Simulation summary

## Fe1 Ir1 Mg1 Sn1 in F-43m
DFT (LDA) results
calculated band gap E_g: 0.00 eV